DFT results

[band alignment (HSE06, as a correction to r²SCAN+rVV10)] BaSrCdMoO6 (R-3), (0001) surface, against: GaAs (remark: about 1.2 eV more on a face of like energy): barrier for holes from GaAs by HSE06 at the most stable face = 0.36 eV
[band alignment (HSE06, as a correction to r²SCAN+rVV10)] GeSi2O6 (P42/mnm), (100) surface, against: GaAs (remark: about 0.8 eV less on a face of like energy): barrier for holes from GaAs by HSE06 at the most stable face = 4.33 eV